PET-OMat-S (machine-learned potential) run on O3RuY(100) surface in #62, 11.6 Å slab finished: γ_surf = 1.4 J/m²
r2SCAN run on CoMoNbTi(010) surface in #44, 8.5 Å slab finished: γ_surf = 2.3 J/m²
LDA run on ScNiP in Pnma, (100) surface, 6.3 Å film (remark: doubtful: it includes the strain energy of another functional's geometry) finished: γ_surf = 2.3 J/m²
HSE06 run on VPt2Pd6 in Fmmm, (100) surface, 7.7 Å film (remark: doubtful: it includes the strain energy of another functional's geometry) finished: γ_surf = 1.7 J/m²
LDA run on HLiTe(110) surface in #26, 7.4 Å slab finished: γ_surf = 0.2 J/m²
r2SCAN run on InGaPSb in Cm, (010) surface, 6.3 Å film finished: γ_surf = 0.6 J/m²
r2SCAN run on Pd6BBi2 in Fm-3m, (111) surface, 19.3 Å film finished: γ_surf = 0.8 J/m²
r²SCAN+rVV10 run on Cu2O4SiZn(010) surface in #12, 4.2 Å slab finished: γ_surf = 1.3 J/m²
r2SCAN run on BaBi2Mn2(101) surface in #139, 8.6 Å slab (remark: not the ground state; doubtful) finished: γ_surf = 0.5 J/m²
PET-OMAD-S (machine-learned potential) run on AlAu(001) surface in #129, 10.5 Å slab finished: γ_surf = 1.1 J/m²
r2SCAN run on CdO4Rb2Zn2(110) surface in #12, 9.8 Å slab (remark: doubtful: the reference from which the result counts may be unsound) finished: γ_surf = 0.6 J/m²
HSE06 run on In2HfCl2Br4 in C2/m, (001) surface, 11.9 Å film finished: γ_surf = 0.0 J/m²
vdW-DF3-opt2 run on Cd2SeTe in P4/nmm, (100) surface, 8.3 Å film (remark: doubtful: it includes the strain energy of another functional's geometry) finished: γ_surf = 0.3 J/m²
PBEsol run on AlCaMg(10-10) surface in #189, 20.3 Å slab finished: γ_surf = 1.0 J/m²
BEEF-vdW run on CsVCl6 in F-43m, (110) surface, 17.7 Å film (remark: doubtful: it includes the strain energy of another functional's geometry) finished: γ_surf = 0.1 J/m²
BEEF-vdW run on SSc(11-20) surface in #194, 3.6 Å slab (remark: doubtful: it includes the strain energy of another functional's geometry) finished: γ_surf = 0.8 J/m²
SOGGA run on InAl3N2P2 in P3m1, (11-20) surface, 8.8 Å film (remark: doubtful: it includes the strain energy of another functional's geometry) finished: γ_surf = 0.2 J/m²
LDA run on AlNb2Ta(110) surface in #123, 11.9 Å slab (remark: doubtful: it includes the strain energy of another functional's geometry) finished: γ_surf = 2.4 J/m²
HSE06 run on LaRh2Zn5(010) surface in #71, 7.5 Å slab (remark: doubtful: it includes the strain energy of another functional's geometry) finished: γ_surf = 1.0 J/m²
PBEsol run on Mg4NiRh(100) surface in #97, 12.4 Å slab finished: γ_surf = 1.5 J/m²
HSEsol+SOC run on AuNb(100) surface in #67, 5.4 Å slab (remark: doubtful: it includes the strain energy of another functional's geometry) finished: γ_surf = 2.1 J/m²
PET-MAD-S 1.6 (machine-learned potential) run on InSr3Zn(010) surface in #63, 10.8 Å slab finished: γ_surf = 0.3 J/m²
r2SCAN run on Mg6Pd5Sn(010) surface in #71, 10.0 Å slab finished: γ_surf = 1.1 J/m²
HSEsol run on Pd2Ni3GeSi3 in Amm2, (010) surface, 5.4 Å film (remark: doubtful: it includes the strain energy of another functional's geometry) finished: γ_surf = 2.0 J/m²